Calculated properties

formula; symmetry; theory; crystal lattice energy [kJ/mol]
Sb2C4O5F12; C2/c; r²SCAN+D4; 121.4
C6F8; P21/c; r²SCAN+D4; 58.8
BI3; P63/m; rev-vdW-DF2; 70.9
H2S5; C2/c; r²SCAN+D4; 74.2